Calculated properties

formula & space group & case & functional & remark & ΔE$_f$ [eV per atom] \\
\hline
MnNi$_5$ & P$\bar{6}$2m & - & RPA@PBEsol & doubtful: it includes the strain energy of another functional's geometry & -0.03 \\
Ba$_5$CuZn$_4$ & P4/mmm & - & WC & - & 0.01 \\
GaAl3SbPAs2 & Imm2 & Imm2 order with 100% unlike pairs & AM05 & doubtful: it includes the strain energy of another functional's geometry & -0.30 \\
MgZn3SeTe3 & Amm2 & - & MS2 & doubtful: it includes the strain energy of another functional's geometry & -0.55 \\
Mg2Au10AlGa & P-4m2 & - & r2SCAN & doubtful: it includes the strain energy of another functional's geometry & -0.25 \\
Ru$_6$Sn$_5$P & Immm & - & PET-OMat-S (machine-learned potential) & - & 0.00 \\
Sc$_4$PtAg$_3$ & P4/mmm & - & MS-B86bl & - & -0.59 \\
FeIrMnGa & F$\bar{4}$3m & - & r2SCAN & - & -0.31 \\